| Compound | Space group | Theory | Remark | Electron band mass [m0] |
|---|---|---|---|---|
| Cs3Rb2AuBiSb | R3m | r²SCAN | - | 0.20 |
| cubic Ra₂CaSeO₆ | Fm-3m | HSE06 | - | 0.43 |
| orthorhombic LaSeO | Cmce | PBEsol | - | 0.46 |
| tetragonal CaMgAgGaSe₄ | I-4 | PBEsol | - | 0.16 |
| rhombohedral CaLaPTe | R3m | r²SCAN | - | 0.40 |
| rhombohedral HgIn₄P₄S | R3m | r²SCAN | - | 0.07 |
| cubic Cs₆TeSO₈F₂ | F-43m | r²SCAN | - | 0.88 |
| Pb6Se5S | P-62m | HSE06 | doubtful: the gap is so narrow that the bands may be inverted | 0.06 |